First-principles data

Task: estimate the r2SCAN+rVV10//rev-vdW-DF2 result for the reaction Sc(MeCp)3* → Sc(MeCp)2* + (MeCp)* on Al/Sc-terminated Al3Sc(111) precovered with 2.5 CH3CH(CH2)CH3 per nm² (lateral cell area: 2.03 nm²) (remark: the same calculation in rev-vdW-DF2 missed its lab check on clean surfaces' barriers; the barrier may be too high, as the path starts above the reactants' lowest state; any barrier to entering the layer is left out; only an estimate, as no saddle converged).
Answer: energy of the transition state relative to the gas-phase reactant -0.20 eV

Q: What does HSE06 hybrid DFT give for Ni at the Sn position in rutile SnO₂ (spin-polarized, total moment 3 μB at charge state -1 and 2 μB at charge state -2) (remark: the spin is unsure; such values missed their lab check)?
A: The emission width at 0 K (hole capture at charge -2) is 0.51 eV.

Task: estimate the r2SCAN+rVV10//rev-vdW-DF2 result for AlH3(N(CH3)3) adsorbed on Al-terminated Al3Ti(110) precovered with 17.1 Al per nm² (lateral cell area: 1.4 nm²) (remark: the same calculation in rev-vdW-DF2 missed its lab check on clean surfaces).
Answer: adsorption energy (negative if bound) -1.15 eV and change in adsorption energy from the clean surface (positive if weaker) 0.52 eV

Q: What does HSE06 hybrid DFT give for a defect pair of Na at an interstitial site and Au at a substitutional site in c-Si (charge -1, spin 1/2, about C1 symmetry, nucleus: Si with 4 Si at 2.35 to 2.36 Å, 5.89 Å from the atom with the most spin)?
A: The net spin on the atom (in its Voronoi cell) is 0.035 electrons, the net s spin on the atom (in its PAW sphere) is 0.003 electrons, the net p spin on the atom (in its PAW sphere) is 0.010 electrons and the net d spin on the atom (in its PAW sphere) is 0.002 electrons.

Task: estimate the rev-vdW-DF2//r2SCAN+rVV10 result for the reaction O(g) → O(surface) on Nb(110) slab, initially bare, with O surface coverage of 6.5 atoms per square nanometre (A = 0.92 nm² per surface cell) (remark: r2SCAN+rVV10 missed its lab check).
Answer: mean reaction energy (from zero up to this coverage) -8.00 eV

Task: estimate the r2SCAN+rVV10 result for a surface Mo atom (bonded to H and 10 Mo; level with the adsorbate-free surface's top heavy atom) beside intact adsorbed Hf(NEt2)4 on clean Mo(110) (adsorption density 0.65 nm⁻²).
Answer: bond length Mo-H 2.15 Å, shortest bond length Mo-Mo 2.64 Å and longest bond length Mo-Mo 3.19 Å

Q: What does r2SCAN meta-GGA give for an In atom (bonded to 5 O; to 6 O without the defect; 2.47 Å from the defect) at interstitial H (charge -1; as a hydroxyl; nearest metals In at 2.4 Å, In at 2.5 Å, In at 2.6 Å, Zn at 2.6 Å and In at 2.9 Å) in amorphous In-Zn oxide (In:Zn = 2:1) (remark: such values missed their lab check, which had only other elements; a learned potential made the glass; the structure isn't a minimum in HSE06; it may ionize in a larger cell; metals trap two of the electrons, and in HSE06 such forms are almost never as stable as charge +1; includes a lasting rearrangement of the glass)?
A: The quadrupole coupling C_Q of ¹¹⁵In is 215 MHz and the field-gradient asymmetry η is 0.70.

Task: estimate the optB88-vdW on rev-vdW-DF2 geometries result for an ordered monolayer of the amine C4H11N (R-NH2 → RNH2*, R = butyl) on clean (110) facet of RuAl (coverage 5.32 molecules nm⁻², 2 per surface cell) (remark: not checked against measurements; r2SCAN+rVV10's magnetism here may be an artefact; noisy by about 0.05 eV).
Answer: work function of the uncoated surface 4.91 eV

Task: estimate the RPBE at r2SCAN's lattice result for a defect pair of Y at the Zr position and Si at the Zr position in m-ZrO₂ (charge -1, C1 symmetry, local vibrational mode: the 3rd highest of 3, mainly a stretch of O-Si) (remark: its lab check passed, but had no case like this; may lie within the host's longitudinal optical band).
Answer: harmonic wavenumber 819 cm-1

Task: estimate the r2SCAN meta-GGA result for Ag at the Ti position in tetragonal SrTiO₃ (spin-polarized, total moment 2 μB at charge state -1 and 1 μB at charge state -2) (remark: depends on the cell's size; may include a distortion of the host itself; such values missed their lab check).
Answer: relaxation energy (charge -1, from the geometry of charge -2) 0.87 eV, Huang Rhys factor (charge -1, from the geometry of charge -2) 41, effective phonon energy (charge -1, along the -1/-2 configuration coordinate) 15 meV, relaxation energy (charge -2, from the geometry of charge -1) 0.89 eV, Huang Rhys factor (charge -2, from the geometry of charge -1) 39 and effective phonon energy (charge -2, along the -1/-2 configuration coordinate) 16 meV

Task: estimate the r2SCAN molecular dynamics result for the recoil ejection of Cl from the surface of trigonal α-quartz SiO₂ (0001), bare and siloxane-reconstructed, then loaded with HCl at 0.7 per square nanometre (momentum imparted along the outward normal to the topmost atom, Cl, held to the surface by 1 Cl-Si bond, 1.44 nm² surface cell at 0 K) (remark: not checked against measurements).
Answer: outward kinetic energy left to the Cl once it has escaped (estimated after a recoil of 6.191 eV) 0.27 eV and outward kinetic energy left to the Cl once it has escaped (estimated after a recoil of 7.317 eV) 1.57 eV

Q: What does RPBE//rev-vdW-DF2 give for the reaction Sc(acac)3(g) + SiH3CH3(g) → ScSi(s) + 9/4 CH3C(O)CHCCH2(g) + 15/4 CO(g) + 19/4 H2(g) + CH4(g) (acac: acetylacetonate) (remark: this method missed its lab check, putting depositions too far uphill)?
A: The electronic reaction energy is 12.67 eV, the reaction free energy with each gas at 1 bar (200 °C) is 4.55 eV, the reaction free energy with each gas at 1 bar (300 °C) is 3.12 eV and the reaction free energy with each gas at 1 bar (400 °C) is 1.68 eV.